| compound | symmetry | case | functional | remark | result | observed |
|---|---|---|---|---|---|---|
| BiPt2PdTe | P21/m, No. 11 | - | PET-OMat-S (machine-learned potential) | doubtful: it relaxed to a cell whose proportions differ from the given one's by over 8% | bulk modulus 51 GPa | - |
| FeRuSr2Se6 | C2/m, No. 12 | - | DFT (r2SCAN) | not the ground state | magnetic moment 0.40 Bohr magnetons per atom | - |
| CrS2 | P-3m1 | - | rev-vdW-DF2 | - | mean atomic volume 16.8 Å3/atom | - |
| CaSr2NAs | Imma, No. 74 | - | hybrid DFT (HSE06) | doubtful: it includes the strain energy of another functional's geometry | heat of formation -1.02 eV/atom | - |
| Au4CoRu4 | I4/mmm, No. 139 | biaxial ε_∥ = -3.6%, (100) plane | PBEsol+SOC | - | DOS near E_F (about ±0.2 eV) 1.149 states/eV per atom; highest spin moment of any atom 1.789 Bohr magnetons; largest orbital moment magnitude on any atom 0.100 Bohr magnetons | - |
| URuGa5 | P4/mmm | +3.6% shear strain between [110] and [001] | DFT (LDA) | not the ground state | DOS near E_F (about ±0.2 eV) 0.916 states/eV per atom; spin polarization near the Fermi level -1.09 %; highest spin moment of any atom 1.091 Bohr magnetons | - |
| VSi2C3 | Cmc21 | - | TM | - | magnetic moment 0.16 Bohr magnetons per atom | - |
| ZnCaGe | P63/mmc, No. 194 | - | OFR2 | - | mean atomic volume 21.0 Å3/atom | - |
| CaLiH3 | Pm-3m, No. 221 | - | PBEsol+D3(BJ) | - | elastic stiffness constant C44 59.11 GPa; Poisson's ratio ν_H in the Hill approximation 0.082; v_L (polycrystal) 8.579 km/s; shear sound speed (polycrystalline) 5.790 km/s; Θ_D (elastic) 916.8 K | - |
| Sc5Sb | Cmmm, No. 65 | pressure: 1 GPa | DFT-PBEsol | - | DOS near E_F (about ±0.2 eV) 1.509 states/eV per atom | - |
| BiLuO4 | P21/c, No. 14 | uniaxial [001] strain of -1% | PBE0 | - | calculated minimum direct energy gap 3.188 eV | - |
| PdNiPt2Zr4 | P1, No. 1 | P1 ordering, 67% unlike pairs | PET-OMat-S (machine-learned potential) | - | VRH shear modulus G 45.01 GPa; aggregate Young's modulus Y (VRH) 122.5 GPa; maximum zone-centre phonon frequency ω_max of the modelled cell 205.9 1/cm; ΔE relative to the Pm configuration -1.627 meV per atom; Poisson's ratio ν_H in the Hill approximation 0.361; v_L (polycrystal) 4.493 km/s | - |
| MnCuSrGe2 | F222, No. 22 | F222-type ordering | hybrid DFT (HSE06) | not the ground state; doubtful: it includes the strain energy of another functional's geometry | ΔE relative to the I-4m2 configuration 50.21 meV per atom | - |
| Co3Ge2S2 | R-3m, No. 166 | +4.5% shear deformation between [0001] and [1-100] | MACE-MPA-0 (machine-learned potential) | - | E(ε) − E(0) 6.288 meV per atom; shear component of the stress tensor 3.114 GPa | - |
| Cu3W | Immm, No. 71 | - | DFT (r2SCAN) | - | bulk modulus 214 GPa | - |
| C1b SnPtMn | - | - | MACE-MPA-0 (machine-learned potential) | - | bulk modulus 103 GPa | - |
| RhTi2 | I4/mmm, No. 139 | pressure: 5 GPa | DFT (r2SCAN) | - | mean atomic volume 14.8 Å3/atom | - |
| Nb2O5 | C2/m, No. 12 | +2.25% shear deformation between [100] and [010] | hybrid DFT (HSE06) | - | effective mass of electrons 0.73 m₀ | Nb2O5 (α): electron mass 4 m_e (oxygen-deficient, n-type, Seebeck effect) |
| C5FeO5 | C2/c, No. 15 | pressure: 8 GPa | HSE06+D3 | - | calculated minimum direct energy gap 4.688 eV | - |
| AlRhRu2 | P4/mmm, No. 123 | - | DFT (r2SCAN) | - | calculated band gap 0.00 eV | - |
| AgRaSF | P4/nmm, No. 129 | - | PET-MAD-S 1.6 (machine-learned potential) | - | mean atomic volume 23.1 Å3/atom | - |
| Hg5BeS4Te2 | P3m1, No. 156 | - | DFT-PBEsol | - | mean atomic volume 26.3 Å3/atom | - |
| AuPd5C2 | C2, No. 5 | - | DFT (r2SCAN) | - | volumetric mass density 11.54 g/cm3; mean distance to the closest neighbouring atom 2.068 Å; unit-cell parameter a 9.041 Å; b-axis lattice constant 5.060 Å; lattice constant c 5.557 Å; conventional-cell β 121.5 deg | - |
| Pt2ZnAl2 | P-3m1 | at 8 GPa | hybrid DFT (HSE06) | - | calculated band gap 0.00 eV | - |
| Al2ScYN4 | I-4m2, No. 119 | - | BLYP | doubtful: it includes the strain energy of another functional's geometry | heat of formation -1.53 eV/atom | - |
| In3AlCd2O8 | R-3m, No. 166 | - | MACE-MPA-0+D3(BJ) (machine-learned potential) | - | mean atomic volume 13.2 Å3/atom | - |
| Pd7Mn3 | C2/m, No. 12 | opposite spins on successive (010) layers | BEEF-vdW | - | magnetic moment 0.00 Bohr magnetons per atom | - |
| RuKO3 | P21/c, No. 14 | ε_biax = +1% in the (001) plane, all other strains zero | hybrid DFT (HSE06) | doubtful: two programs disagree under PBEsol | highest spin moment of any atom 0.492 Bohr magnetons | - |
| IrCo5 | P4/mmm, No. 123 | - | DFT-PBEsol | - | unit-cell parameter a 2.549 Å; lattice constant c 10.23 Å; volumetric mass density 12.16 g/cm3; mean distance to the closest neighbouring atom 2.455 Å; distance from iridium to the closest atom in its first coordination shell 2.549 Å; largest Ir–ligand distance in the first coordination shell 2.573 Å | - |
| CdZnCr3O8 | P63mc | - | PBE+U | - | highest spin moment of any atom 2.300 Bohr magnetons | - |
| SrAs | C2/m, No. 12 | - | DFT (r2SCAN) | - | heat of formation -1.10 eV/atom | - |
| CrAs2Se6 | R3 | +2.4% biaxial strain in the (0001) plane, other dimensions held | hybrid DFT (HSE06) | - | magnetic moment 0.22 Bohr magnetons per atom | - |